{"formula": "ordered CuS0.5Te0.5", "sg": "I-42d", "xc": "PBEsol+DMFT", "largest lasting magnetic moment of any d shell in the paramagnetic regime [μ_B]": 0.014, "max. d-shell μ_inst [μ_B]": 0.437}